## AsHfOs (space group P-62m, no. 189), Os-189 Mossbauer data
DFT (r2SCAN) results
electric quadrupole interaction parameter eQV_zz for osmium: 1.72 mm/s
V<sub>zz</sub> at the Os nucleus: 2.41 ×10²¹ V/m²
asymmetry parameter η of the Os EFG tensor: 0.76

## Ca<sub>3</sub>LiO<sub>6</sub>Os (space group R-3c, no. 167), Os-189 Mossbauer data
DFT (r2SCAN) results
electric quadrupole interaction parameter eQV_zz for osmium: -0.84 mm/s
V<sub>zz</sub> at the Os nucleus: -1.18 ×10²¹ V/m²
asymmetry parameter η of the Os EFG tensor: 0.00

## Cs<sub>5</sub>O<sub>6</sub>Os (space group C2/m, no. 12), Os-189 Mossbauer data
DFT (r2SCAN) results
electric quadrupole interaction parameter eQV_zz for osmium: 20.91 mm/s
V<sub>zz</sub> at the Os nucleus: 29.4 ×10²¹ V/m²
asymmetry parameter η of the Os EFG tensor: 0.51

## Ca<sub>2</sub>IO<sub>6</sub>Os (space group C2/m, no. 12), Os-189 Mossbauer data
DFT (r2SCAN) results
electric quadrupole interaction parameter eQV_zz for osmium: -23.05 mm/s
V<sub>zz</sub> at the Os nucleus: -32.4 ×10²¹ V/m²
asymmetry parameter η of the Os EFG tensor: 0.21